At the r2SCAN meta-GGA level, a Zn atom (bonded to 4 O; 3.21 Å from the defect) at an O vacancy (charge 0; the missing O was bonded to 4 Zn; nearest metals Zn at 1.7 Å, Zn at 1.8 Å, Zn at 1.9 Å, Zn at 2.1 Å and Zn at 3.2 Å) in amorphous In-Zn oxide (In:Zn = 1:5) (remark: not checked against measurements; a learned potential made the glass; it may ionize in a larger cell; with the core hole its sign may differ) shows an initial-state Zn 1s core-level binding energy shift relative to the Zn average in the defect-free film of 0.07 eV and an initial-state chemical shift of the Zn 1s XPS binding energy from the same atom's defect-free value of 0.00 eV.

At the r2SCAN meta-GGA level, a Zn atom (bonded to 4 O; 2.74 Å from the defect) at an O vacancy holding one H (charge -1; as H on metal; the missing O was bonded to 4 In; nearest metals In at 1.7 Å, In at 1.9 Å, In at 2.6 Å, In at 2.6 Å and In at 4.0 Å) in amorphous In-Ga-Zn oxide (In:Ga:Zn = 10:1:1) (remark: not checked against measurements; a learned potential made the glass; it may ionize in a larger cell; metals trap two of the electrons, and in HSE06 such forms are almost never as stable as charge +1; without the cell's charged background, about 0.2 eV higher per unit of positive charge; with the core hole its sign may differ) shows an initial-state Zn 1s core-level binding energy shift relative to the Zn average in the defect-free film of 0.32 eV and an initial-state chemical shift of the Zn 1s XPS binding energy from the same atom's defect-free value of -0.08 eV.

According to r2SCAN meta-GGA, a Zn atom (bonded to 4 O; 3.06 Å from the defect) at interstitial H (charge +1; as a hydroxyl; nearest metals Ga at 2.4 Å, Zn at 2.4 Å, Ga at 3.0 Å, Zn at 3.1 Å and Zn at 3.5 Å) in amorphous Ga-Zn oxide (Ga:Zn = 1:1) (remark: not checked against measurements; a learned potential made the glass; without the cell's charged background, about 0.2 eV higher per unit of positive charge; with the core hole its sign may differ) has an initial-state Zn 1s core-level binding energy shift relative to the Zn average in the defect-free film of 0.04 eV and an initial-state chemical shift of the Zn 1s XPS binding energy from the same atom's defect-free value of 0.00 eV.

At the r2SCAN meta-GGA level, a Zn atom (bonded to 4 O and 1 H; to 4 O without the defect; 1.71 Å from the defect) at an O vacancy with one H 3.0 Å away (charge -1; as H on metal; the missing O was bonded to 1 In and 2 Zn; the metals nearest to the vacant site are In at 1.5 Å, Zn at 1.7 Å, Zn at 2.6 Å, Ga at 3.1 Å and Zn at 3.1 Å) in amorphous phase of In-Ga-Zn-O with 1:1:4 cation stoichiometry (remark: not checked against measurements; a learned potential made the glass; metals trap two of the electrons, and in HSE06 such forms are almost never as stable as charge +1; without the cell's charged background, about 0.2 eV higher per unit of positive charge; with the core hole its sign may differ) shows an initial-state Zn 1s core-level binding energy shift relative to the Zn average in the defect-free film of 0.07 eV and an initial-state chemical shift of the Zn 1s XPS binding energy from the same atom's defect-free value of -0.23 eV.